At the r2SCAN level, LaSc2Ga2 (I4/mmm, No. 139) (remark: metallic, and in good metals electrons carry most of the heat) shows an electronic thermal conductivity by Wiedemann Franz at 300 K (PBEsol) of 16 W/(m K), a bulk over shear modulus of 1.79, a longitudinal sound speed of 4.78 km/s, a transverse sound speed of 2.71 km/s, a mean sound speed of 3.01 km/s, a Debye temperature of 310 K and a minimum lattice thermal conductivity of 0.68 W/(m K).
According to r2SCAN, BaPd2P2 (P4/mmm, No. 123) (remark: metallic, and in good metals electrons carry most of the heat) has an electronic thermal conductivity by Wiedemann Franz at 300 K of 42 W/(m K), a bulk over shear modulus of 2.00, a longitudinal sound speed of 4.11 km/s, a transverse sound speed of 2.25 km/s, a mean sound speed of 2.51 km/s, a Debye temperature of 271 K and a minimum lattice thermal conductivity of 0.63 W/(m K).
At the r2SCAN level, SrY2Al9 (R-3m, No. 166) (remark: metallic, and in good metals electrons carry most of the heat) shows an electronic thermal conductivity by Wiedemann Franz at 300 K of 26 W/(m K), a bulk over shear modulus of 1.81, a longitudinal sound speed of 6.10 km/s, a transverse sound speed of 3.44 km/s, a mean sound speed of 3.82 km/s, a Debye temperature of 418 K and a minimum lattice thermal conductivity of 0.97 W/(m K).
According to r2SCAN, Ta3W4Mo (P4/mmm) (remark: metallic, and in good metals electrons carry most of the heat) has an electronic thermal conductivity by Wiedemann Franz at 300 K of 150 W/(m K), a bulk over shear modulus of 2.57, a longitudinal sound speed of 4.87 km/s, a transverse sound speed of 2.47 km/s, a mean sound speed of 2.76 km/s, a Debye temperature of 323 K and a minimum lattice thermal conductivity of 0.84 W/(m K).